Simulation summary

Ti$_{2}$Ta$_{5}$ (space group R$\bar{3}$m) | EAM (force field) | Voigt–Reuss–Hill shear modulus 57.82 GPa | E$_{VRH}$ 154.5 GPa | elastic tensor component C$_{11}$ 250.9 GPa | elastic tensor component C$_{12}$ 117.1 GPa | elastic tensor component C$_{13}$ 101.0 GPa | elastic tensor component C$_{33}$ 274.1 GPa
Nb$_{3}$Ag (space group Pm$\bar{3}$n) | rSCAN | average DOS within approximately ±0.2 eV of the Fermi level 1.425 states/eV per atom
SnGe$_{2}$O$_{4}$ (space group Pmc2$_{1}$) | MS2 (remark: doubtful: it includes the strain energy of another functional's geometry) | enthalpy of formation -1.53 eV/atom
Nb$_{4}$MnRu (space group Pmmn) | GGA-PBEsol | V/N 15.6 A^3/atom
Kr (space group P6$_{3}$/mmc), at 2 GPa | LDA (VWN) | hole effective mass (harmonic mean over directions) 1.512 m0
Cs5AuO2Te (space group P4/mmm), +1.5% uniaxial strain along [001], other dimensions held | revTPSS (remark: doubtful) | hole effective mass (harmonic mean over directions) 1.923 m0
ScInSe2 (space group P-3m1) | HSE (remark: doubtful: it includes the strain energy of another functional's geometry) | enthalpy of formation -1.32 eV/atom
Sr2In2O2S3 (space group C2/m) | MACE-MPA-0 (machine-learned potential) | bulk modulus B$_{0}$ 51 GPa
SrLa$_{2}$SnO$_{6}$ (space group R$\bar{3}$) | SCAN | hole effective mass (harmonic mean over directions) 1.210 m0
Co$_{2}$Pt (space group Cmcm), spins parallel | WC | net magnetic moment μ 1.28 μ_B/atom
ScBiO$_{3}$ (space group Cc), at 5 GPa | r²SCAN | calculated E$_{g}$ (direct) 3.103 eV
V$_{4}$Cu (space group Fmmm), at 12 GPa | r2SCAN+rVV10 | calculated band gap E$_{g}$ 0.00 eV
Pt$_{5}$PdGe$_{3}$ (space group Amm2) | GGA-PBEsol | average DOS within approximately ±0.2 eV of the Fermi level 0.242 states/eV per atom
Ru$_{2}$CoPt$_{4}$Cu (space group P4/mmm) | rVV10 | net magnetic moment μ 0.57 μ_B/atom
Ag$_{2}$CdSiSe$_{2}$Te$_{2}$ (space group Fmm2) | PET-OMAD-S (machine-learned potential) | V/N 27.8 A^3/atom
Ce$_{2}$S$_{2}$Te (space group P$\bar{3}$m1) | PET-OMat-S (machine-learned potential) | wavenumber of the lowest-lying optical phonon at the Brillouin zone centre (negative if imaginary) 68.95 cm^-1